α-cristobalite SiO2(101) surface with 4.9 single silanol groups per nm², C atom (in C8H21HfN2; bonded to 3 H and C; one of 4 alike) of the adsorbed product of the step O-Hf(NEt2)3* → O-HfH(NEt2)2* + EtN=CHMe (earlier: Hf(NEt2)4 binds at O-H and loses NEt2 as HNEt2), surface concentration Γ = 0.61 nm⁻²; HSE06 ΔSCF on r2SCAN+rVV10 geometries (remark: its lab check passed, but had no case like this; the product may have lower forms); C 1s core-electron binding energy (CEBE) from the adsorbate-free substrate's vacuum level on a scale anchored to one measured line: 290.02 eV
(2×2)-O_hcp/Ru(0001) at θ_O = 0.25, C atom (bonded to H, C and S, and to Ru of the surface) of intact adsorbed thiophene, surface concentration Γ = 0.99 nm⁻²; r2SCAN ΔSCF on r2SCAN+rVV10 geometries (remark: its lab check passed, but had no case like this; partly dissociated, with a bond stretched by over 18%; a bond of the surface opens); C 1s binding energy (referenced to the Fermi level, calibrated to one measured line): 284.04 eV
amorphous HfO2 with 6.7 OH per nm², C atom (in C8H25N4Zr; bonded to 3 H and N; one of 8 alike) of reacted Zr(NMe2)4 (turned into C8H25N4Zr (with H from the slab, on Hf and O)), coverage 0.84 per nm²; HSE06 ΔSCF on r2SCAN+rVV10 geometries (remark: its lab check passed, but had no case like this; one small patch, and a learned potential made the glass; other products may be lower); C 1s core-electron binding energy (CEBE) from the adsorbate-free substrate's vacuum level on a scale anchored to one measured line: 290.46 eV
bare (111)-oriented iridium surface, C atom (bonded to 3 H and C; C-C 1.52 Å; 3.0 Å above the adsorbate-free surface's top heavy atom) of intact adsorbed AlEt3, surface concentration Γ = 0.98 nm⁻²; PBEsol ΔSCF on r2SCAN+rVV10 geometries (remark: its lab check passed, but had no case like this; partly dissociated, with a bond stretched by over 18%); C 1s binding energy (referenced to the Fermi level, calibrated to one measured line): 284.03 eV
Si-terminated bare CoSi2(111) surface (outermost trilayer Si-Co-Si), C atom (bonded to 2 F, and to Si and Co of the surface) of intact adsorbed CF2, surface concentration Γ = 0.91 nm⁻²; RPBE ΔSCF on r2SCAN+rVV10 geometries (remark: its lab check passed, but had no case like this; at best metastable, as a reacted form is lower); C 1s binding energy (referenced to the Fermi level, calibrated to one measured line): 286.55 eV
hydroxylated α-Al2O3(0001), with 15.3 bridging OH per nm², C atom (bonded to 3 H and Al) of intact adsorbed AlMe, coverage 0.73 per nm²; HSE06 ΔSCF on r2SCAN+rVV10 geometries (remark: its lab check passed, but had no case like this; at best metastable, as a reacted form is lower; a bond of the surface opens); C 1s core-electron binding energy (CEBE) from the adsorbate-free substrate's vacuum level on a scale anchored to one measured line: 286.68 eV
bare RuAl(110) surface, C atom (in C5MoO5; bonded to O and Mo, and to 2 Ru and Al of the surface) of reacted Mo(CO)6 (split into C5MoO5 (on Al and Ru) and CO (on Al and Ru)), surface concentration Γ = 1.00 nm⁻²; r2SCAN ΔSCF on r2SCAN+rVV10 geometries (remark: its lab check passed, but had no case like this; other products may be lower); C 1s binding energy (referenced to the Fermi level, calibrated to one measured line): 285.01 eV
gaseous isobutane, C atom (bonded to H and 3 C), gas phase, single molecule; HSE06 ΔSCF on r2SCAN+rVV10 geometries; C 1s binding energy (referenced to the vacuum level, calibrated to one measured line): 290.70 eV; shift in C 1s core ionisation energy relative to carbon attached to 4 H in CH4 gas: -0.14 eV
gaseous acetic acid (AcOH), C atom (bonded to 3 H and C), isolated molecule; RPBE ΔSCF on r2SCAN+rVV10 geometries; C 1s binding energy (referenced to the vacuum level, calibrated to one measured line): 291.49 eV; shift in C 1s core ionisation energy relative to carbon attached to 4 H in CH4 gas: 0.65 eV
Mo(110) slab with a p(2×1) array of O adatoms in threefold-coordinated hollows (½ monolayer), C atom (bonded to 2 O and C) of intact adsorbed tBuCOOH, surface concentration Γ = 0.89 nm⁻²; PBEsol ΔSCF on r2SCAN+rVV10 geometries (remark: its lab check passed, but had no case like this); C 1s binding energy (referenced to the Fermi level, calibrated to one measured line): 287.45 eV
H–Si(100)(2×1) with one Si–H bond per dimer atom, C atom (in C10H10Ni; bonded to H, 2 C and Ni; one of 8 alike) of reacted NiCp2 (inserted into a surface Si-Si bond), surface concentration Γ = 0.85 nm⁻²; r2SCAN ΔSCF on r2SCAN+rVV10 geometries (remark: its lab check passed, but had no case like this; other products may be lower); C 1s core-electron binding energy (CEBE) from the adsorbate-free substrate's vacuum level on a scale anchored to one measured line: 289.23 eV
bare W(110), C atom (bonded to O and Mo; one of 3 alike) of intact adsorbed Mo(CO)6, coverage 0.88 per nm²; r2SCAN ΔSCF on r2SCAN+rVV10 geometries (remark: its lab check passed, but had no case like this; at best metastable, as a reacted form is lower); C 1s binding energy (referenced to the Fermi level, calibrated to one measured line): 286.05 eV
bare, unpassivated NiSi(010) (space group No. 62, Pnma setting, b shortest), C atom (bonded to 2 H, C and Al; one of 2 alike) of intact adsorbed AlEt3, surface concentration Γ = 0.89 nm⁻²; r2SCAN ΔSCF on r2SCAN+rVV10 geometries (remark: its lab check passed, but had no case like this; the thin slab distorts; the surface is metastable, as it has a lower form; at best metastable, as a reacted form is lower); C 1s binding energy (referenced to the Fermi level, calibrated to one measured line): 283.03 eV
bare TiN(100) surface, C atom (bonded to 3 H and Al) of intact adsorbed AlMe2Cl, surface concentration Γ = 0.86 nm⁻²; PBEsol ΔSCF on r2SCAN+rVV10 geometries (remark: its lab check passed, but had no case like this); C 1s binding energy (referenced to the Fermi level, calibrated to one measured line): 284.37 eV
bare NiAl(110), C atom (bonded to 3 H and C; one of 2 alike) of intact adsorbed SiH3(NEt2), coverage 1.08 per nm²; RPBE ΔSCF on r2SCAN+rVV10 geometries (remark: its lab check passed, but had no case like this; the hole is probably overscreened in this small cell); C 1s binding energy (referenced to the Fermi level, calibrated to one measured line): 285.07 eV
bare anatase TiO2(101), C atom (in C2H6N; bonded to 3 H and N; one of 2 alike) of the adsorbed product of the step SiMe3(NMe2) → SiMe3* + NMe2*, coverage 0.86 per nm²; HSE06 ΔSCF on r2SCAN+rVV10 geometries (remark: its lab check passed, but had no case like this; the product may have lower forms); C 1s core-electron binding energy (CEBE) from the adsorbate-free substrate's vacuum level on a scale anchored to one measured line: 290.57 eV
bare (111)-oriented rhodium surface, C atom (in C4H10AlO; bonded to 3 H and Al) of reacted AlMe2(OiPr) (split into C4H10AlO (on Rh) and CH3 (on Rh)), surface concentration Γ = 1.01 nm⁻²; PBEsol ΔSCF on r2SCAN+rVV10 geometries (remark: its lab check passed, but had no case like this; other products may be lower); C 1s binding energy (referenced to the Fermi level, calibrated to one measured line): 283.38 eV
bare cubic TaN(100), distorted, C atom (bonded to 3 H and Al) of intact adsorbed AlMe3, coverage 0.65 per nm²; r2SCAN ΔSCF on r2SCAN+rVV10 geometries (remark: its lab check passed, but had no case like this; the thin slab distorts; the surface is metastable, as it has a lower form; the slab is probably too thin, so it may be 0.4 eV off); C 1s binding energy (referenced to the Fermi level, calibrated to one measured line): 284.32 eV
bare (111)-oriented copper surface, C atom (bonded to 3 H and C) of intact adsorbed Si(nPr)(OMe)3, surface concentration Γ = 0.67 nm⁻²; RPBE ΔSCF on r2SCAN+rVV10 geometries (remark: its lab check passed, but had no case like this; the hole is probably overscreened in this small cell); C 1s binding energy (referenced to the Fermi level, calibrated to one measured line): 285.14 eV
bare Co(0001), C atom (in C4H9S; bonded to 2 H and 2 C; one of 2 alike) of reacted BuSH (split into C4H9S (on Co) and H (on Co)), coverage 1.19 per nm²; PBEsol ΔSCF on r2SCAN+rVV10 geometries (remark: its lab check passed, but had no case like this; other products may be lower; the hole is probably overscreened in this small cell); C 1s binding energy (referenced to the Fermi level, calibrated to one measured line): 284.59 eV
clean (0001) surface of β-Si3N4, C atom (in C5H7O2; bonded to O and 2 C, and to N of the surface; one of 2 alike) of reacted acetylacetone (enol) (split into C5H7O2 (on N and Si) and H (on N)), surface concentration Γ = 0.67 nm⁻²; PBEsol ΔSCF on r2SCAN+rVV10 geometries (remark: its lab check passed, but had no case like this; the surface is metastable, as it has a lower form; other products may be lower); C 1s core-electron binding energy (CEBE) from the adsorbate-free substrate's vacuum level on a scale anchored to one measured line: 293.19 eV
gaseous butylamine (BuNH2), C atom (bonded to 3 H and C), gas phase, single molecule; RPBE ΔSCF on r2SCAN+rVV10 geometries; C 1s binding energy (referenced to the vacuum level, calibrated to one measured line): 290.51 eV; shift in C 1s core ionisation energy relative to carbon attached to 4 H in CH4 gas: -0.33 eV
gaseous diisopropylamine (HNiPr2), C atom (bonded to 3 H and C; one of 4 alike), gas phase, single molecule; RPBE ΔSCF on r2SCAN+rVV10 geometries; C 1s binding energy (referenced to the vacuum level, calibrated to one measured line): 290.29 eV; shift in C 1s core ionisation energy relative to carbon attached to 4 H in CH4 gas: -0.55 eV
bare AlN(10-10) surface, C atom (in CH3; bonded to 3 H, and to Al of the surface; one of 2 alike) of reacted InMe3 (split into CH3In (on N) and 2 × CH3 (on Al)), surface concentration Γ = 1.08 nm⁻²; PBEsol ΔSCF on r2SCAN+rVV10 geometries (remark: its lab check passed, but had no case like this; other products may be lower); C 1s core-electron binding energy (CEBE) from the adsorbate-free substrate's vacuum level on a scale anchored to one measured line: 288.27 eV
(111)-oriented bixbyite In2O3 with a bare surface, C atom (in C5H7O2; bonded to 3 H and C; one of 2 alike) of reacted acetylacetone (enol) (split into C5H7O2 (on In) and H (on O)), surface concentration Γ = 0.56 nm⁻²; HSE06 ΔSCF on r2SCAN+rVV10 geometries (remark: other products may be lower); C 1s core-electron binding energy (CEBE) from the adsorbate-free substrate's vacuum level on a scale anchored to one measured line: 290.32 eV
HfO2/SiO2 on Si(001), added C atom (bonded to 3 H at 1.08 to 1.09 Å and 1 Si at 1.86 Å; 0.3 Å into the amorphous SiO2 from the Si/SiO2 interface at the channel's upper face) at a Si dangling bond (backed by two Si and one O) with added CH3 (charge 0; 0.2 Å into the amorphous SiO2 from the Si/SiO2 interface at the channel's upper face) in a stack; r2SCAN ΔSCF on HSE06 geometries (remark: atoms' shifts narrowly missed their lab check; one small model of the interface); B.E. of the C 1s photoelectron line w.r.t. Ev of Si, after calibration to one measured line: 283.28 eV
gaseous (allyl)(cyclopentadienyl)palladium (PdCp(allyl)), C atom (bonded to H, 2 C and Pd; C-C 1.40 to 1.44 Å, C-Pd 2.41 Å; one of 5 alike), gas phase, single molecule; PBEsol ΔSCF on r2SCAN+rVV10 geometries (remark: its lab check passed, but lacked some of these elements); C 1s binding energy (referenced to the vacuum level, calibrated to one measured line): 289.83 eV; shift in C 1s core ionisation energy relative to carbon attached to 4 H in CH4 gas: -1.01 eV
bare GaAs(110) surface, C atom (bonded to H and 2 C) of intact adsorbed acetylacetone (enol), surface concentration Γ = 0.74 nm⁻²; HSE06 ΔSCF on r2SCAN+rVV10 geometries (remark: its lab check passed, but had no case like this; less sure, as electrons probably drifted into a level that the hole pulls down); C 1s core-electron binding energy (CEBE) from the adsorbate-free substrate's vacuum level on a scale anchored to one measured line: 290.12 eV
gaseous (tert-butylimido)tris(diethylamido)niobium (Nb(NtBu)(NEt2)3), C atom (bonded to 2 H, N and C; one of 6 alike), isolated molecule; RPBE ΔSCF on r2SCAN+rVV10 geometries (remark: its lab check passed, but lacked some of these elements); C 1s binding energy (referenced to the vacuum level, calibrated to one measured line): 290.65 eV; shift in C 1s core ionisation energy relative to carbon attached to 4 H in CH4 gas: -0.19 eV
amorphous InGaZnO4 with 6.9 OH per nm², C atom (in C2H5; bonded to 2 H and C, and to Ga of the surface) of reacted AlEt3 (split into C4H10Al (on O) and C2H5 (on Ga)), coverage 0.86 per nm²; PBEsol ΔSCF on r2SCAN+rVV10 geometries (remark: its lab check passed, but had no case like this; one small patch, and a learned potential made the glass; the surface is metastable, as it has a lower form; other products may be lower); C 1s core-electron binding energy (CEBE) from the adsorbate-free substrate's vacuum level on a scale anchored to one measured line: 288.88 eV